Calculated properties

- Co6HfZrTiSi6 [Fmm2]: TM (remark: doubtful: it includes the strain energy of another functional's geometry) ΔEf -0.82 eV per atom